DFT results

* wurtzite GaN (P63mc), P on N's site next to a vacancy of N, net spin 0 μB at charge +1 and 1 μB at charge 0, in a metastable form at charge +1: DFT (r2SCAN) (remark: such values missed their lab check) E(q = +1, Req of q = 0) − E(q = +1, Req of q = +1) 0.71 eV, Huang–Rhys factor in charge state +1, starting from the geometry of charge state 0 26, effective vibrational energy ħΩ of the charge +1 state along the +1/0 configuration coordinate 23 meV, E(q = 0, Req of q = +1) − E(q = 0, Req of q = 0) 0.66 eV, Huang–Rhys factor in charge state 0, starting from the geometry of charge state +1 23, effective vibrational energy ħΩ of the charge 0 state along the +1/0 configuration coordinate 24 meV
* HfZrO4 (Pc), Ge on Hf's site, net spin 1 μB at charge +1 and 0 μB at charge 0: DFT (r2SCAN) (remark: from an extrapolated curve; such values missed their lab check) E(q = +1, Req of q = 0) − E(q = +1, Req of q = +1) 1.00 eV, Huang–Rhys factor in charge state +1, starting from the geometry of charge state 0 33
* antimonselite (antimony triselenide), Ta_i: r²SCAN+rVV10 with HSE06 band edges (remark: a lower state may be missing; an unsure finite-size correction; unreliable, as a larger cell changes the relaxation energy greatly) relaxation energy for hole capture in charge state +4 0.38 eV, avg. phonon energy (h⁺ capture at q = +4) 20 meV
* wurtzite ZnO (P63mc), Ag on Zn's site next to a vacancy of O, net spin 1 μB at charge +2 and 0 μB at charge +1: DD-r²SCAN (remark: such values missed their lab check) E(q = +2, Req of q = +1) − E(q = +2, Req of q = +2) 0.81 eV, Huang–Rhys factor in charge state +2, starting from the geometry of charge state +1 54, effective vibrational energy ħΩ of the charge +2 state along the +2/+1 configuration coordinate 12 meV, E(q = +1, Req of q = +2) − E(q = +1, Req of q = +1) 0.99 eV, Huang–Rhys factor in charge state +1, starting from the geometry of charge state +2 62, effective vibrational energy ħΩ of the charge +1 state along the +2/+1 configuration coordinate 13 meV
* monoclinic HfO2 (P21/c), Ca on Hf's site next to interstitial H, net spin 1 μB at charge -2 and 0 μB at charge -3, in a metastable form at charge -2: hybrid DFT (HSE06) (remark: one charge is never the lowest (negative U); the pair isn't bound at some charges; such values missed their lab check) E(q = -2, Req of q = -3) − E(q = -2, Req of q = -2) 1.68 eV, Huang–Rhys factor in charge state -2, starting from the geometry of charge state -3 55, effective vibrational energy ħΩ of the charge -2 state along the -2/-3 configuration coordinate 27 meV, E(q = -3, Req of q = -2) − E(q = -3, Req of q = -3) 2.25 eV, Huang–Rhys factor in charge state -3, starting from the geometry of charge state -2 59, effective vibrational energy ħΩ of the charge -3 state along the -2/-3 configuration coordinate 35 meV
* α-quartz silica, B_Si–P_Si, net spin 0 μB at charge 0 and 1 μB at charge -1, in a metastable form at charge 0: DFT (r2SCAN) (remark: one charge is never the lowest (negative U); from an extrapolated curve; such values missed their lab check) E(q = -1, Req of q = 0) − E(q = -1, Req of q = -1) 3.55 eV, Huang–Rhys factor in charge state -1, starting from the geometry of charge state 0 78
* w-aluminum nitride, Pd_Al, net spin 2 μB at charge +1 and 3 μB at charge 0: DD-r²SCAN (remark: such values missed their lab check) E(q = +1, Req of q = 0) − E(q = +1, Req of q = +1) 0.64 eV, Huang–Rhys factor in charge state +1, starting from the geometry of charge state 0 14, effective vibrational energy ħΩ of the charge +1 state along the +1/0 configuration coordinate 37 meV, E(q = 0, Req of q = +1) − E(q = 0, Req of q = 0) 0.71 eV, Huang–Rhys factor in charge state 0, starting from the geometry of charge state +1 15, effective vibrational energy ħΩ of the charge 0 state along the +1/0 configuration coordinate 38 meV
* zinc-blende gallium arsenide, Pt_Ga: r²SCAN with HSE06 band edges (remark: unreliable, as a larger cell changes the relaxation energy greatly) relaxation energy for hole capture in charge state -1 0.14 eV
* rutile TiO2 (P42/mnm), Tc on Ti's site, net spin 2 μB at charge -1 and 3 μB at charge -2: DD-r²SCAN (remark: depends on the cell's size; such values missed their lab check) E(q = -1, Req of q = -2) − E(q = -1, Req of q = -1) 0.81 eV, Huang–Rhys factor in charge state -1, starting from the geometry of charge state -2 17, effective vibrational energy ħΩ of the charge -1 state along the -1/-2 configuration coordinate 38 meV, effective vibrational energy ħΩ of the charge -2 state along the -1/-2 configuration coordinate 31 meV
* β-silicon nitride (P63/m), Ge_Si–P_Si, net spin 1 μB at charge 0 and 0 μB at charge -1, in a metastable form at charge 0: HISS (remark: one charge is never the lowest (negative U); it has rearranged away from the named sites; such values missed their lab check) E(q = 0, Req of q = -1) − E(q = 0, Req of q = 0) 2.08 eV, E(q = -1, Req of q = 0) − E(q = -1, Req of q = -1) 3.29 eV
* α-Al2O3, bismuth-for-aluminum substitution, spin state with total moment 0 μB for defect charge 0 and 1 μB for defect charge -1: DFT (r2SCAN) (remark: from an extrapolated curve; such values missed their lab check) E(q = -1, Req of q = 0) − E(q = -1, Req of q = -1) 1.50 eV, Huang–Rhys factor in charge state -1, starting from the geometry of charge state 0 45
* rock-salt magnesium oxide, Cu_Mg, net spin 2 μB at charge +1 and 1 μB at charge 0: HISS (remark: such values missed their lab check) E(q = +1, Req of q = 0) − E(q = +1, Req of q = +1) 1.22 eV, Huang–Rhys factor in charge state +1, starting from the geometry of charge state 0 18, effective vibrational energy ħΩ of the charge +1 state along the +1/0 configuration coordinate 62 meV, E(q = 0, Req of q = +1) − E(q = 0, Req of q = 0) 1.36 eV, Huang–Rhys factor in charge state 0, starting from the geometry of charge state +1 19, effective vibrational energy ħΩ of the charge 0 state along the +1/0 configuration coordinate 66 meV